We ran a mean-field microkinetic model on rev-vdW-DF2 (worse than guessing on published processes) on thermal ALD of W on W(110) from W(CO)6, then NH3 (doses: 10 Pa for 2 s then 100 Pa for 10 s, with 5 s purges) (remark: this model missed its lab check; the model has no sink for the precursor's carbon, so any that stays limits growth; saturation is unsure, as dense layers rebuild the surface; no growth of W; that may be false, as this functional puts deposition too far uphill) and found that its net number of W atoms deposited per unit area per cycle at 300 °C is 0.00 atoms/nm².